optB88-vdW run on La2PdCuGe2 (P-6m2), neutral Ge vacancy (next to 3 Pd), 24-atom cell, from the pure elements (remark: doubtful: it includes the strain energy of another functional's geometry) finished: defect formation energy = 1.98 eV
DFT-r2SCAN run on Ga2In (Fd-3m), Hg-on-In substitution, site fraction 1/8 (remark: doubtful) finished: density of states within about 0.4 eV of the Fermi level = 0.423 states/eV per atom
r2SCAN+SOC run on TaNb2Mo3 (Cmm2), (010) surface, 11.4 Å film finished: density of states within about 0.2 eV of the Fermi level = 0.842 states/eV per atom
r2SCAN+rVV10 run on TiGe3O8 (P2/m), neutral Ge vacancy (site 2 of 2), 48-atom cell finished: net spin moment of the cell = 4 μB, largest spin moment on one atom = 0.676 μB
r2SCAN+SOC run on AuBaP (P-3m1) finished: density of states within about 0.4 eV of the Fermi level = 0.127 states/eV per atom
DFT-PBEsol run on PSc3Te (P21/m), (010)-oriented surface, slab thickness = 3.9 Å finished: work function = 3.37 eV
DFT-r2SCAN run on Ge-III finished: calculated widest gap near the Fermi level = 0.737 eV, calculated gap between filled and empty levels = 0.737 eV
MACE-MPA-0 (machine-learned potential) run on GaLiSe4Zn2 (I-42m) finished: volume = 23.8 Å³ per atom